First-principles data

* V_O in a-In-Ga-Zn-O (In:Ga:Zn = 4:2:3), 168-atom sample no. 2: HSE06 + transition-state theory with r2SCAN prefactors (remark: a learned potential made the glass; not checked against measurements) Arrhenius activation energy of the defect diffusivity (q = +2, 100–400 °C) 1.18 eV, log10 of the diffusion prefactor in cm²/s (charge +2, 100 to 400 °C) -1.0
* interstitial hydrogen in amorphous In2O3, 180-atom sample no. 6: HISS + transition-state theory with r2SCAN prefactors (remark: a learned potential made the glass; the activation energy is too high, to judge by measurements; the highest saddle's energy is only estimated) Arrhenius activation energy of the defect diffusivity (q = +1, 100–400 °C) 1.43 eV, log10 of the diffusion prefactor in cm²/s (charge +1, 100 to 400 °C) -0.9
* an O vacancy in amorphous Ga2O3, mean over samples: DD-PBE0 + transition-state theory with r2SCAN prefactors (remark: a learned potential made the glass; not checked against measurements) Arrhenius activation energy of the defect diffusivity (q = +2, 100–400 °C) 1.78 eV
* V_O in a-In-Ga-Zn-O (In:Ga:Zn = 1:3:6), 154-atom sample no. 1: HISS + transition-state theory with r2SCAN prefactors (remark: a learned potential made the glass; not checked against measurements) Arrhenius activation energy of the defect diffusivity (q = +2, 100–400 °C) 2.02 eV, log10 of the diffusion prefactor in cm²/s (charge +2, 100 to 400 °C) -1.1
* interstitial H in amorphous In-Ga-Zn oxide (In:Ga:Zn = 1:2:1), 171-atom sample no. 7: DD-PBE0 + transition-state theory with r2SCAN prefactors (remark: a learned potential made the glass; the activation energy is too high, to judge by measurements) Arrhenius activation energy of the defect diffusivity (q = +1, 100–400 °C) 1.11 eV, log10 of the diffusion prefactor in cm²/s (charge +1, 100 to 400 °C) -1.7
* V_O defect in amorphous InGaZnO4 with a low density of 5.24 g/cm³, 168-atom sample no. 4: DD-PBE0 + transition-state theory with r2SCAN prefactors (remark: a learned potential made the glass; not checked against measurements) Arrhenius activation energy of the defect diffusivity (q = +2, 100–400 °C) 1.78 eV, log10 of the diffusion prefactor in cm²/s (charge +2, 100 to 400 °C) -2.6
* V_O in a-In-Ga-O (In:Ga = 1:2), 180-atom sample no. 6: HSE06 (relaxed in HSE06) + transition-state theory with r2SCAN prefactors (remark: a learned potential made the glass; not checked against measurements; corrected for the glass's own relaxation) Arrhenius activation energy of the defect diffusivity (q = +2, 100–400 °C) 1.59 eV, log10 of the diffusion prefactor in cm²/s (charge +2, 100 to 400 °C) -0.7
* an O vacancy in amorphous In-Zn oxide (In:Zn = 5:1), 174-atom sample no. 1: r2SCAN + transition-state theory (remark: a learned potential made the glass; not checked against measurements) Arrhenius activation energy of the defect diffusivity (q = +2, 100–400 °C) 1.24 eV, log10 of the diffusion prefactor in cm²/s (charge +2, 100 to 400 °C) -2.3
* interstitial H in non-crystalline In-Zn oxide of metal ratio In:Zn = 1:1, 162-atom sample no. 6: r2SCAN + transition-state theory (remark: a learned potential made the glass; the activation energy is too high, to judge by measurements) Arrhenius activation energy of the defect diffusivity (q = +1, 100–400 °C) 1.02 eV, log10 of the diffusion prefactor in cm²/s (charge +1, 100 to 400 °C) -2.7
* interstitial H in amorphous In-Ga-Zn oxide (In:Ga:Zn = 1:1:2), 162-atom sample no. 7: HSE06 (relaxed in HSE06) + transition-state theory with r2SCAN prefactors (remark: a learned potential made the glass; the activation energy is too high, to judge by measurements; corrected for the glass's own relaxation) Arrhenius activation energy of the defect diffusivity (q = +1, 100–400 °C) 1.29 eV, log10 of the diffusion prefactor in cm²/s (charge +1, 100 to 400 °C) -0.9
* an O vacancy in amorphous In-Ga-Zn oxide (In:Ga:Zn = 3:1:1), 168-atom sample no. 7: HSE06 (relaxed in HSE06) + transition-state theory with r2SCAN prefactors (remark: a learned potential made the glass; not checked against measurements; corrected for the glass's own relaxation) Arrhenius activation energy of the defect diffusivity (q = +2, 100–400 °C) 0.77 eV, log10 of the diffusion prefactor in cm²/s (charge +2, 100 to 400 °C) -2.0
* V_O in a-In-Zn-O (In:Zn = 1:2), 156-atom sample no. 5: HSE06 (relaxed in HSE06) + transition-state theory with r2SCAN prefactors (remark: a learned potential made the glass; not checked against measurements; the highest saddle's energy is only estimated) Arrhenius activation energy of the defect diffusivity (q = +2, 100–400 °C) 1.04 eV, log10 of the diffusion prefactor in cm²/s (charge +2, 100 to 400 °C) -1.5
* an O vacancy in amorphous Ga-Zn oxide (Ga:Zn = 5:1), 174-atom sample no. 4: r2SCAN + transition-state theory (remark: a learned potential made the glass; not checked against measurements) Arrhenius activation energy of the defect diffusivity (q = +2, 100–400 °C) 1.47 eV, log10 of the diffusion prefactor in cm²/s (charge +2, 100 to 400 °C) -1.3
* interstitial H in amorphous In-Zn oxide (In:Zn = 2:1), 168-atom sample no. 3: r2SCAN + transition-state theory (remark: a learned potential made the glass; the activation energy is too high, to judge by measurements) Arrhenius activation energy of the defect diffusivity (q = +1, 100–400 °C) 1.54 eV, log10 of the diffusion prefactor in cm²/s (charge +1, 100 to 400 °C) -2.0
* V_O in a-Ga-Zn-O (Ga:Zn = 1:5), 150-atom sample no. 5: HSE06 (relaxed in HSE06) + transition-state theory with r2SCAN prefactors (remark: a learned potential made the glass; not checked against measurements) Arrhenius activation energy of the defect diffusivity (q = +2, 100–400 °C) 1.49 eV, log10 of the diffusion prefactor in cm²/s (charge +2, 100 to 400 °C) -1.4
* H interstitial in amorphous In-Ga-Zn-O (In:Ga:Zn = 2:1:3), mean over samples: r2SCAN + transition-state theory (remark: a learned potential made the glass; the activation energy is too high, to judge by measurements) Arrhenius activation energy of the defect diffusivity (q = +1, 100–400 °C) 1.26 eV
* an O vacancy in amorphous Ga-Zn oxide (Ga:Zn = 1:1), 162-atom sample no. 3: HSE06 + transition-state theory with r2SCAN prefactors (remark: a learned potential made the glass; not checked against measurements) Arrhenius activation energy of the defect diffusivity (q = +2, 100–400 °C) 1.59 eV, log10 of the diffusion prefactor in cm²/s (charge +2, 100 to 400 °C) 0.2
* H interstitial in amorphous In-Ga-Zn-O (In:Ga:Zn = 3:1:2), 168-atom sample no. 4: HISS + transition-state theory with r2SCAN prefactors (remark: a learned potential made the glass; the activation energy is too high, to judge by measurements) Arrhenius activation energy of the defect diffusivity (q = +1, 100–400 °C) 1.25 eV, log10 of the diffusion prefactor in cm²/s (charge +1, 100 to 400 °C) -0.9
* interstitial H in amorphous In-Ga-Zn oxide (In:Ga:Zn = 1:1:4), 156-atom sample no. 3: DD-PBE0 + transition-state theory with r2SCAN prefactors (remark: a learned potential made the glass; the activation energy is too high, to judge by measurements) Arrhenius activation energy of the defect diffusivity (q = +1, 100–400 °C) 1.07 eV, log10 of the diffusion prefactor in cm²/s (charge +1, 100 to 400 °C) -1.9
* V_O in a-In-Ga-Zn-O (In:Ga:Zn = 10:1:1), 177-atom sample no. 6: HSE06 + transition-state theory with r2SCAN prefactors (remark: a learned potential made the glass; not checked against measurements; corrected for the glass's own relaxation) Arrhenius activation energy of the defect diffusivity (q = +2, 100–400 °C) 1.05 eV, log10 of the diffusion prefactor in cm²/s (charge +2, 100 to 400 °C) -0.6
* H interstitial in amorphous In-Ga-Zn-O (In:Ga:Zn = 2:1:1), 171-atom sample no. 4: HISS + transition-state theory with r2SCAN prefactors (remark: a learned potential made the glass; the activation energy is too high, to judge by measurements) Arrhenius activation energy of the defect diffusivity (q = +1, 100–400 °C) 1.12 eV, log10 of the diffusion prefactor in cm²/s (charge +1, 100 to 400 °C) -2.6
* H interstitial in amorphous In-Ga-Zn-O (In:Ga:Zn = 2:2:1), 168-atom sample no. 8: HSE06 (relaxed in HSE06) + transition-state theory with r2SCAN prefactors (remark: a learned potential made the glass; the activation energy is too high, to judge by measurements) Arrhenius activation energy of the defect diffusivity (q = +1, 100–400 °C) 1.30 eV, log10 of the diffusion prefactor in cm²/s (charge +1, 100 to 400 °C) -0.8
* interstitial H in amorphous In-Ga-Zn oxide (In:Ga:Zn = 3:2:1), 174-atom sample no. 7: HSE06 (relaxed in HSE06) + transition-state theory with r2SCAN prefactors (remark: a learned potential made the glass; the activation energy is too high, to judge by measurements) Arrhenius activation energy of the defect diffusivity (q = +1, 100–400 °C) 1.37 eV, log10 of the diffusion prefactor in cm²/s (charge +1, 100 to 400 °C) -0.7
* V_O in a-Ga-Zn-O (Ga:Zn = 2:1), 168-atom sample no. 7: HSE06 + transition-state theory with r2SCAN prefactors (remark: a learned potential made the glass; not checked against measurements; corrected for the glass's own relaxation) Arrhenius activation energy of the defect diffusivity (q = +2, 100–400 °C) 1.74 eV, log10 of the diffusion prefactor in cm²/s (charge +2, 100 to 400 °C) -1.5
* interstitial H in amorphous In-Ga-Zn oxide (In:Ga:Zn = 4:1:1), 174-atom sample no. 5: HSE06 + transition-state theory with r2SCAN prefactors (remark: a learned potential made the glass; the activation energy is too high, to judge by measurements) Arrhenius activation energy of the defect diffusivity (q = +1, 100–400 °C) 1.29 eV, log10 of the diffusion prefactor in cm²/s (charge +1, 100 to 400 °C) -2.2
* V_O in a-In-Ga-Zn-O (In:Ga:Zn = 1:3:2), 168-atom sample no. 3: HSE06 + transition-state theory with r2SCAN prefactors (remark: a learned potential made the glass; not checked against measurements) Arrhenius activation energy of the defect diffusivity (q = +2, 100–400 °C) 1.25 eV, log10 of the diffusion prefactor in cm²/s (charge +2, 100 to 400 °C) -1.9
* an O vacancy in amorphous In-Ga-Zn oxide (In:Ga:Zn = 5:1:6), 162-atom sample no. 3: HSE06 + transition-state theory with r2SCAN prefactors (remark: a learned potential made the glass; not checked against measurements; the highest saddle's energy is only estimated; corrected for the glass's own relaxation) Arrhenius activation energy of the defect diffusivity (q = +2, 100–400 °C) 1.45 eV, log10 of the diffusion prefactor in cm²/s (charge +2, 100 to 400 °C) -2.8
* V_O in a-In-Ga-Zn-O (In:Ga:Zn = 2:1:2), 161-atom sample no. 7: r2SCAN + transition-state theory (remark: a learned potential made the glass; not checked against measurements) Arrhenius activation energy of the defect diffusivity (q = +2, 100–400 °C) 1.38 eV, log10 of the diffusion prefactor in cm²/s (charge +2, 100 to 400 °C) -0.8
* interstitial H in non-crystalline In-Ga oxide of metal ratio In:Ga = 1:5, 180-atom sample no. 3: DD-PBE0 + transition-state theory with r2SCAN prefactors (remark: a learned potential made the glass; the activation energy is too high, to judge by measurements; the highest saddle's energy is only estimated) Arrhenius activation energy of the defect diffusivity (q = +1, 100–400 °C) 1.71 eV, log10 of the diffusion prefactor in cm²/s (charge +1, 100 to 400 °C) -0.2
* interstitial H in amorphous In-Zn oxide (In:Zn = 1:3), 153-atom sample no. 6: DD-PBE0 + transition-state theory with r2SCAN prefactors (remark: a learned potential made the glass; the activation energy is too high, to judge by measurements) Arrhenius activation energy of the defect diffusivity (q = +1, 100–400 °C) 1.52 eV, log10 of the diffusion prefactor in cm²/s (charge +1, 100 to 400 °C) -1.3
* H interstitial in amorphous In-Ga-Zn-O (In:Ga:Zn = 1:4:1), 174-atom sample no. 4: r2SCAN + transition-state theory (remark: a learned potential made the glass; the activation energy is too high, to judge by measurements) Arrhenius activation energy of the defect diffusivity (q = +1, 100–400 °C) 1.52 eV, log10 of the diffusion prefactor in cm²/s (charge +1, 100 to 400 °C) -1.4